Computed values

r²SCAN+rVV10 run on free-standing (011) slab of monoclinic (P21/c) ZrO2 with 7 cation layers, unpassivated (remark: not checked against measurements) finished: surface stress along the cell's 5.13 Å edge (positive if tensile) = -0.39 N/m, surface stress perpendicular to the cell's 5.13 Å edge (positive if tensile) = 3.63 N/m, magnitude of the shear surface stress along the cell's 5.13 Å edge = 0.02 N/m